First-principles data

monoclinic ordered GeS0.5Te0.125Se0.375 (Cm) by LDA (remark: doubtful: it includes the strain energy of another functional's geometry) -> mixing enthalpy with respect to Pmn21 Ge2SSe and Pmn21 Ge2STe 8.022 meV per atom